InAl2N3 (I-4m2) by r2SCAN -> cell volume per atom 12.0 Å³/atom
ordered Ti0.5Zr0.5 (P2_1/m, no. 11), lattice fixed to that of TiTa by r2SCAN -> calculated electronic band gap 0.00 eV
MgZnSe2 (P-4m2), 3 + 3 superlattice by r2SCAN -> ρ_calc 4.213 g/cm^3, ⟨dNN⟩ 2.505 Å, lattice constant a 4.091 Å, lattice parameter c 17.49 Å, average bond length from Zn to its 4 closest atoms 2.470 Å, average bond length from Mg to its 4 closest atoms 2.555 Å
PtSnVSe6 (Cm, no. 8) by r2SCAN+D3(BJ) -> cell volume per atom 22.4 Å³/atom
Zn2HfO4 (Cmmm) by r2SCAN -> static k value 23.2
AlB3N4 (P-4m2, no. 115) by HSE06 -> calculated electronic band gap 4.77 eV
SrGeTeO6 (P312, no. 149), lattice fixed to that of SrSnTeO6 by r2SCAN -> ⟨dNN⟩ 2.031 Å, mean distance d_avg of the 6 nearest atoms from the Ge site 1.956 Å
InLaLi2O4 (I-42m, no. 121) by r2SCAN -> conduction-band effective mass 0.52 m_e
AlTaZr (Imma, no. 74) by rMS-RPBEl -> cell volume per atom 19.2 Å³/atom
Hf3Se2 (I4/mmm) by vdW-DF2 (remark: without LO-TO splitting) -> highest Γ-point phonon frequency 174 1/cm
Zn2Ga3AlO8 (R-3m), +3% biaxial strain in the (0001) plane by r2SCAN -> static k value 11.4
Ga2Tl2S3Te (P3m1, no. 156) by MACE-MPA-0+D3(BJ) (machine-learned potential) -> bulk modulus 30 GPa